DFT results

CdGeO2 (P4/nmm); HSEsol; computed smallest direct gap 2.471 eV
Ge2PbC3 (P3m1), -2.25% uniaxial strain along [0001]; TPSS; density of states within about 0.2 eV of the Fermi level 0.133 states/eV per atom
CoAgAl (P3m1); SevenNet-0 (machine-learned potential); shear modulus (Hill average) 25.19 GPa; Young's modulus (Hill average) 71.00 GPa; elastic constant C11 185.6 GPa; elastic constant C12 121.6 GPa; elastic constant C13 83.79 GPa; elastic constant C33 225.1 GPa
Al5InAs6 (Cm), on the lattice of InGa5As6; DFT-PBEsol; computed band gap 1.3 eV
GaSe, sheet; PBE+D3(BJ); mean electron mass 0.16 electron masses
ZrPtAs2Cl2 (P2/m); PBE+D3(BJ) (remark: doubtful); density of states within about 0.2 eV of the Fermi level 0.421 states/eV per atom
ordered Sn0.125Si0.875C (P3m1), +2.4% biaxial strain in the (0001) plane; GFN1-xTB (tight binding); volume 12 Å³ per atom
RbAuSe (Cmcm), +4.5% biaxial strain in the (001) plane, other dimensions held; HSE06@PBE; computed smallest direct gap 2.817 eV
Ti3MoSi3Ge (Pm); PET-OMat-S (machine-learned potential); lowest optical phonon at the zone centre (negative if imaginary) 126.1 cm⁻¹
NbWO4 (Pmn21); DFT-PBEsol (remark: doubtful: it includes the strain energy of another functional's geometry); energy of formation -2.3 eV per atom
Hg2Zn5S6Te (R3m), +2% biaxial strain in the (0001) plane; DFT-PBEsol; lattice constant a 4.026 Å; lattice constant c 67.61 Å; density 5.500 g/cm³; mean distance to the nearest neighbour 2.389 Å; shortest distance from Zn to its first shell of neighbours 2.296 Å; longest distance from Zn to its first shell of neighbours 2.625 Å
SnSi2 (P6/mmm); PBEsol+SOC (remark: doubtful: it includes the strain energy of another functional's geometry); energy relative to the C2/m structure 244.8 meV/atom
Al2PCl (P-6m2); rev-vdW-DF2; density 1.705 g/cm³; mean distance to the nearest neighbour 2.476 Å; lattice constant a 3.874 Å; lattice constant c 18.04 Å; mean distance from the Al site to its 3 nearest neighbours 2.476 Å
PtNiSi2 (Pmc21), -2% biaxial strain in the (010) plane; DFT (LDA); density of states within about 0.2 eV of the Fermi level 0.261 states/eV per atom; energy relative to the unstrained cell 10.64 meV/atom; mean in-plane stress, positive in tension -6.434 GPa
ScTaV2Re2 (Imm2); rSCAN; density of states within about 0.2 eV of the Fermi level 0.389 states/eV per atom
Al3As2Sb (Cm); DFT (LDA) (remark: doubtful: it includes the strain energy of another functional's geometry); energy of formation -0.3 eV per atom
AlGaHfMoO8 (Cm); GLLB-SC (remark: doubtful); mean electron mass 2.11 electron masses
ordered Cs0.5Rb0.5GeBr3 (Pm), on the lattice of CsRbGe2I6; DFT-PBEsol; mean distance to the nearest neighbour 2.716 Å; mean distance from the Br site to its first shell of neighbours 2.904 Å
RbKPtI6 (F-43m), -0.75% uniaxial strain along [111]; DFT-PBEsol; computed band gap 0.2 eV
YNbO4 (I41md); DFT-PBE; hole mass (harmonic mean over directions) 2.048 m_e
ordered Mg0.25Hg0.25Zn0.5O (P3m1), +4.5% shear strain between [0001] and [1-100]; DFT-PBE; mean distance to the nearest neighbour 2.015 Å; shortest distance from Zn to its first shell of neighbours 1.966 Å; longest distance from Zn to its first shell of neighbours 2.041 Å
InGaZnO4 (R3m), +1.6% biaxial strain in the (0001) plane; PET-OMat-S+D3(BJ) (machine-learned potential); volume 12 Å³ per atom
Ta3Ge (Pm-3m); DFT-r2SCAN; density of states within about 0.2 eV of the Fermi level 0.842 states/eV per atom
HfZrNbN3 (P-3m1), +3% biaxial strain in the (0001) plane; DFT-PBE; density of states within about 0.4 eV of the Fermi level 0.358 states/eV per atom